First-principles data

## ZnCsSbBr5Cl (P1)
DFT-r2SCAN results
atomic volume: 38.1 Å^3/atom

## NiRhSc2 (P4/mmm)
MACE-MPA-0 (machine-learned potential) results
bulk modulus B: 123 GPa

## Sc4HfTiIr6 (C2/m), -1% biaxial strain in the (100) plane
DFT-r2SCAN results
atomic volume: 16.3 Å^3/atom

## ZrHf2S2Te3Se (Cm)
HSE06+D3(BJ) results
remark: doubtful: it includes the strain energy of another functional's geometry
energy of mixing ΔE_mix (reference states: Hf2ZrS2Se4 and Hf2ZrS2Te4, both in space group C2/m): 0.223 meV atom⁻¹